Calculated properties

## MoWNi8 (P4/m, #83)
LDA results
remark: doubtful: it includes the strain energy of another functional's geometry
enthalpy of mixing ΔH_mix from the I4/m end members MoNi4 and WNi4: 0.008 meV/atom